Task: estimate the r²SCAN result for diffusion of the Al interstitial or interstitialcy along the Σ19 (331)[1-10] symmetric tilt grain boundary in diamond-cubic Si (charge state +1) (remark: not checked against measurements; no finite-size charge correction; not relaxed in its magnetic state).
Answer: lowest-direction migration energy relative to bulk -0.59 eV